Crystal; Symmetry; System; Theory; Remark; Cleavage energy [J/m2]
Zr4S5SeTe2; Pm; 2D slab, 1 layer; r2SCAN+D3(BJ); -; 0.29
Ga2Se5; C2/m; sheet, 1 layer; PET-MAD-S 1.6+D3(BJ) (machine-learned potential); -; 0.31
InGaSSe; P3m1; sheet, 1 layer; r2SCAN+D3(BJ); -; 0.26
CoAsO4; C2/m; sheet, 2 layers; rVV10; -; 0.42
SiSe; Cmc21; sheet, 3 layers; HSE06+D3; doubtful; 0.19
Sb2SeTe2; P-1; 2D slab, 1 layer; HSE06+D3; -; 0.25
AgAuCl4; C2/c; sheet, 1 layer; r2SCAN+D3(BJ); -; 0.24
tungsten tin sulfide W4SnS10; Cm; 2D slab, 1 layer; rVV10; -; 0.43
SbSeCl; P6_3mc; 2D slab, 3 layers; r2SCAN+D3(BJ); -; 0.33
ScHCl; R-3m; 2D slab, 3 layers; r2SCAN+D3(BJ); -; 0.30
Ag2TeI6; P-31m; 2D slab, 1 layer; HSE06+D3; -; 0.13
Ac2SiBr2; P-3m1; sheet, 1 layer; rVV10; -; 0.27